DFT results

r2SCAN predicts that an O vacancy near the interface of HfO2 on In-terminated InP(001) (1.2 Å into the amorphous HfO2 from interface 1, the upper cation-terminated (001) face of InP against HfO2, at a site bonded to 2 Hf + 1 In) (remark: one site in one model; a metastable level in HSE06; the same calculation in HSE06 missed its lab check) has a thermodynamic charge transition level ε(+1/0) referenced to the InP valence band maximum of 0.68 eV.
HISS predicts that an In vacancy near the interface of Al2O3 on In-terminated InP(001) (6.5 Å into the InP from interface 1, the upper cation-terminated (001) face of InP against Al2O3, at a site bonded to 4 P) (remark: one site in one model; a metastable level in HSE06; the defect moves or rebonds away from this site; the same calculation in HSE06 missed its lab check) has a thermodynamic charge transition level ε(0/-1) referenced to the InP valence band maximum of 1.59 eV and a thermodynamic charge transition level ε(-1/-2) referenced to the InP valence band maximum of 0.85 eV.